Simulation summary

Hg12Mg17 (space group I-43m) by DFT-r2SCAN => magnetic moment per atom 0.00 μ_B/atom
ζ-V2O5 (space group C2/m), lithium at an interstitial site by DFT-r2SCAN => lattice volume expansion due to a single lithium interstitial -3.5 Å3, change in total magnetization of the cell upon insertion of one Li atom 0.86 Bohr magnetons